In2SnBr6 in #146 was studied in HSE06+D3, where its net magnetic moment equals 0.00 μB per atom.

Within vdW-DF3-opt2, zirconium(IV) telluride in #164 is found to have a density of 6.49 g/cm³, an energy above competing phases of -50 meV/atom and a states at Fermi level of 0.34 per eV per atom. In the lab, ZrTe2 (P-3m1) shows a density of 6.38 g/cm³.

Ir3S8 in R-3 was studied in r2SCAN, where its volume equals 16.7 Å³ per atom.

Hf3Ni5 in #63 was studied in r2SCAN, where its shear modulus equals 23 GPa and its Young's modulus equals 67 GPa.

Within r2SCAN, La2GeS in I41/amd is found to have a bulk modulus of 66 GPa.

Within HSE06, CaTi2SnO6 in Pmn21 is found to have a calculated band gap of 2.17 eV.

the (11-20) K2PbBe2F8 surface in #166 (against: GaAs) was studied in band alignment (HSE06, as a correction to r2SCAN+rVV10) (remark: the crystal distorts in a learned potential), where its barrier for electrons from GaAs by HSE06 equals 1.86 eV, its barrier for holes from GaAs by HSE06 equals 3.81 eV and its limiting barrier from GaAs by HSE06 equals 1.86 eV.

Within r2SCAN, Heusler Ru2MnGa is found to have a volume of 13.2 Å³ per atom.

Within PBEsol, V3B2 in P4/mbm is found to have a net magnetic moment of 0.00 μB per atom.

GdCoGa2 in #65 was studied in BEEF-vdW, where its volume equals 18.7 Å³ per atom.

LaCu9Zn2 in #141 was studied in r2SCAN, where its density equals 8.35 g/cm³, its energy above competing phases equals 22 meV/atom, its cohesive energy equals 3.60 eV/atom and its states at Fermi level equals 0.45 per eV per atom.

Within r2SCAN+rVV10, IrGa15Si8Te8 in #5 is found to have a bulk modulus of 59 GPa.

the (010) manganese(II) tungstate surface in #13 was studied in r2SCAN+U, where its adsorption energy of H2O on a metal or metalloid ion equals -0.82 eV, its adsorption energy of NH3 on a metal or metalloid ion equals -0.98 eV and its adsorption energy of H2O on a metal or metalloid ion less that of NH3 equals 0.16 eV.

Within r2SCAN, Y3GeN2 in #12 is found to have a volume of 17.8 Å³ per atom.

Within r2SCAN, the (101) surface of CaIrCu in Imma is found to have a work function of 2.69 eV.

Within r2SCAN+rVV10, ordered Mg1.5Hg0.5Ag in #164 is found to have a net magnetic moment of 0.00 μB per atom.

the (021) Co7Ge surface in #25 was studied in r2SCAN, where its surface energy equals 2.01 J/m².

Within PBEsol, epsilon-copper(I) antimonide is found to have a calculated band gap of 0.00 eV.

the (212) Nb12InSn3 surface in #47 was studied in r2SCAN, where its work function equals 3.99 eV.

Within r2SCAN, beta-nickel diarsenate is found to have a formation energy of -1.28 eV per atom.

Within RPBE, the (010) Ta3C2 surface in #71 (slab: large) is found to have an adsorption energy of CO by RPBE of -3.68 eV.

Within r2SCAN, MnBe8Sn3Si4P16 in #82 (remark: the magnetic order is undecided) is found to have a net magnetic moment of 0.09 μB per atom.

Within r2SCAN, the (112) BaPtGaSn2 surface in #107 (remark: on the Ga side of (112), O next to Ba and Ga, H to Pt) is found to have a barrier to splitting adsorbed H2O in r2SCAN of 0.67 eV, a barrier to splitting gaseous H2O in r2SCAN of 0.08 eV, an energy of H2O's fragments side by side in r2SCAN of -0.78 eV and a transition-state energy for splitting H2O in r2SCAN of 0.077 eV.

the (121) CdIn2SeS3 surface in #44 was studied in r2SCAN, where its surface energy equals 0.48 J/m².